Simulation summary

According to PET-OMat-S (machine-learned potential), Au1 Ca1 Zn3 (#107) (remark: without LO-TO splitting) has a top zone-centre optical mode of 191 cm-1.
According to rVV10, Mo3Se3S2Te (P1) (remark: without LO-TO splitting) has a top zone-centre optical mode of 424 cm-1.
According to r2SCAN meta-GGA, As2 Cu1 Ga3 Se2 (#115) (under 3 GPa pressure) (remark: without LO-TO splitting) has a top zone-centre optical mode of 289 cm-1.
At the SevenNet-0 (machine-learned potential) level, ordered ZnS0.25Se0.25Te0.5 (#8) (remark: without LO-TO splitting) shows a top zone-centre optical mode of 241 cm-1.
At the r2SCAN meta-GGA level, Ga4AlN4As (I-4m2) (at 5 GPa) (remark: without LO-TO splitting) shows a top zone-centre optical mode of 697 cm-1.
According to GGA-PBEsol, Hf2 Pt1 V3 (#166) (remark: without LO-TO splitting) has a top zone-centre optical mode of 335 cm-1.
At the BEEF-vdW level, Ba1 Ga1 (#166) (+3% [11-20] uniaxial strain) (remark: without LO-TO splitting) shows a top zone-centre optical mode of 188 cm-1.
At the GGA-PBEsol level, BaZnIn3 (I-4m2) (remark: without LO-TO splitting) shows a top zone-centre optical mode of 157 cm-1.